Simulation summary

When the (1 0 0) face of CaPZr [P4/nmm] (film thickness 10.2 Å) is calculated with r2SCAN, the electron work function is 3.45 eV.
When a neutral P-on-Al antisite (site 5 of 5) in GaAl5P3As3 [Pmm2] (24-atom cell) is calculated with r2SCAN, the mean outward NN displacement Δr around the defect is 0.054 Å and the maximum atomic displacement in the host lattice is 0.062 Å.